[revPBE] wurtzite InSb [P63mc]: incompressibility = 34 GPa; vs lab value: InSb (zincblende, F-43m): bulk modulus 47 GPa
[PET-OMAD-S+D3(BJ) (machine-learned potential)] rhombohedral zinc silicon nitride (ZnSiN₂) [R3m, no. 160]: incompressibility = 191 GPa
[PET-MAD-S 1.6 (machine-learned potential)] stishovite (SiO2) [P42/mnm]: incompressibility = 289 GPa; vs lab value: bulk modulus 316 GPa (stishovite, adiabatic)
[r2SCAN meta-GGA] hexagonal ScGaO₃ [P6₃cm, no. 185]: incompressibility = 198 GPa
[DFT-LDA] trigonal InAl₂P₃ [P3m1, no. 156]: incompressibility = 83 GPa
[rev-vdW-DF2] BSb [P-6m2]: incompressibility = 48 GPa
[SevenNet-0 (machine-learned potential)] tetragonal KBa₄P₃O [I4/mcm, no. 140]: incompressibility = 28 GPa
[RPBE] trigonal In₃AlBi₄ [P3m1, no. 156]: incompressibility = 29 GPa
[SevenNet-0 (machine-learned potential)] monoclinic HfSiN₂O [Cm, no. 8]: incompressibility = 105 GPa
[DFT (PBEsol)] trigonal GaBAs₂ [P3m1, no. 156], at the lattice parameters of GaBP₂: incompressibility = 157 GPa
[rev-vdW-DF2] CdCl2-type nickel(II) chloride [R3̄m, no. 166]: incompressibility = 32 GPa; vs lab value: bulk modulus 25.3 GPa
[MACE-MPA-0 (machine-learned potential)] cubic PtZn₂ [Fm3̄m, no. 225]: incompressibility = 101 GPa